formula  space group  theory  result
triclinic Li7W5O16  P-1  r2SCAN+U  density 6.61 g/cm³; energy above competing phases 90 meV/atom
Tb2NiMnO6  P21/c  r2SCAN+U  density 8.03 g/cm³; energy above competing phases -49 meV/atom
hexagonal LaMoGe3  P6_3/mmc  r²SCAN  density 7.57 g/cm³; energy above competing phases 10 meV/atom; cohesive energy 4.75 eV/atom; states at Fermi level 0.32 per eV per atom
monoclinic K16TiSi7Se8S16  Cm  r2SCAN+rVV10  density 2.48 g/cm³; energy above competing phases 7 meV/atom; cohesive energy 3.87 eV/atom
trigonal Fe2Zn  P-3m1  r²SCAN  density 7.83 g/cm³; energy above competing phases 95 meV/atom; cohesive energy 3.51 eV/atom; states at Fermi level 0.70 per eV per atom
rhombohedral ScMoN2  R-3m  r²SCAN  density 6.65 g/cm³; energy above competing phases 59 meV/atom; cohesive energy 6.11 eV/atom; states at Fermi level 0.22 per eV per atom
Y4Zn3In  Im-3m  r²SCAN  density 5.82 g/cm³; energy above competing phases 31 meV/atom; cohesive energy 3.34 eV/atom; states at Fermi level 0.90 per eV per atom
hexagonal TbIrPb  P-62m  r²SCAN  density 14.04 g/cm³; states at Fermi level 0.51 per eV per atom
tetragonal CuZn2InSe4  I-42m  r2SCAN+rVV10  density 5.56 g/cm³; energy above competing phases 5 meV/atom; cohesive energy 3.28 eV/atom
Lu2BiO2  I4/mmm  r²SCAN  density 10.33 g/cm³; energy above competing phases -50 meV/atom; cohesive energy 6.19 eV/atom; states at Fermi level 0.11 per eV per atom
orthorhombic CoMoSeO6  P2_12_12  r2SCAN+U+rVV10  density 4.99 g/cm³; energy above competing phases 45 meV/atom
tetragonal La3Cu2  I4/mmm  r²SCAN  density 6.70 g/cm³; energy above competing phases 45 meV/atom; cohesive energy 4.01 eV/atom; states at Fermi level 0.88 per eV per atom